Calculated properties

Calculations on AlHCl2 adsorbed on Rh(111) with rev-vdW-DF2 (remark: this method missed its lab check on binding energies) yield a ΔG$_{ads}$ (harmonic approximation, 200 °C, 10 Pa) of -1.61 eV, a ΔG$_{ads}$ (harmonic approximation, 300 °C, 10 Pa) of -1.36 eV and a ΔG$_{ads}$ (harmonic approximation, 400 °C, 10 Pa) of -1.11 eV.
Calculations on Ru(10-11) with adsorbed CH$_{3}$ with r2SCAN+rVV10//rev-vdW-DF2 (remark: the same calculation in rev-vdW-DF2 missed its lab check on binding energies) yield a ΔG$_{ads}$ (harmonic approximation, 200 °C, 10 Pa) of -1.45 eV, a ΔG$_{ads}$ (harmonic approximation, 300 °C, 10 Pa) of -1.20 eV and a ΔG$_{ads}$ (harmonic approximation, 400 °C, 10 Pa) of -0.96 eV.
Calculations on AlH2F adsorbed on Al-terminated RuAl(100) with RPBE//rev-vdW-DF2 (remark: the same calculation in rev-vdW-DF2 missed its lab check on binding energies) yield a ΔG$_{ads}$ (harmonic approximation, 200 °C, 10 Pa) of -0.56 eV, a ΔG$_{ads}$ (harmonic approximation, 300 °C, 10 Pa) of -0.29 eV and a ΔG$_{ads}$ (harmonic approximation, 400 °C, 10 Pa) of -0.03 eV.
With rev-vdW-DF2, we obtain for Al(CH3)ClF adsorbed on Al-terminated Al3Ta(110) (remark: this method missed its lab check on binding energies) a ΔG$_{ads}$ (harmonic approximation, 200 °C, 10 Pa) of -0.71 eV, a ΔG$_{ads}$ (harmonic approximation, 300 °C, 10 Pa) of -0.44 eV and a ΔG$_{ads}$ (harmonic approximation, 400 °C, 10 Pa) of -0.17 eV.
With r2SCAN+rVV10//rev-vdW-DF2, we obtain for CH3NCH2 adsorbed on Si-terminated NbSi2(10-12) (remark: the same calculation in rev-vdW-DF2 missed its lab check on binding energies) a ΔG$_{ads}$ (harmonic approximation, 200 °C, 10 Pa) of -0.56 eV, a ΔG$_{ads}$ (harmonic approximation, 300 °C, 10 Pa) of -0.28 eV and a ΔG$_{ads}$ (harmonic approximation, 400 °C, 10 Pa) of 0.00 eV.
With RPBE//rev-vdW-DF2, we obtain for W(110) with adsorbed AlHBr$_{2}$ (remark: the same calculation in rev-vdW-DF2 missed its lab check on binding energies; some starts fell apart, so it may be short-lived) a ΔG$_{ads}$ (harmonic approximation, 200 °C, 10 Pa) of -0.70 eV, a ΔG$_{ads}$ (harmonic approximation, 300 °C, 10 Pa) of -0.44 eV and a ΔG$_{ads}$ (harmonic approximation, 400 °C, 10 Pa) of -0.18 eV.
With r2SCAN+rVV10//rev-vdW-DF2, we obtain for single-atom I adsorbate on the Cu(111) facet (remark: the same calculation in rev-vdW-DF2 missed its lab check on binding energies) a ΔG$_{ads}$ (harmonic approximation, 200 °C, 10 Pa) of -2.14 eV, a ΔG$_{ads}$ (harmonic approximation, 300 °C, 10 Pa) of -1.94 eV and a ΔG$_{ads}$ (harmonic approximation, 400 °C, 10 Pa) of -1.74 eV.
Calculations on MoF$_{4}$ on Si-terminated h-MoSi$_{2}$(10-11) with optB88-vdW//rev-vdW-DF2 (remark: the same calculation in rev-vdW-DF2 missed its lab check on binding energies; the surface itself rearranges) yield a ΔG$_{ads}$ (harmonic approximation, 200 °C, 10 Pa) of -1.15 eV, a ΔG$_{ads}$ (harmonic approximation, 300 °C, 10 Pa) of -0.84 eV and a ΔG$_{ads}$ (harmonic approximation, 400 °C, 10 Pa) of -0.53 eV.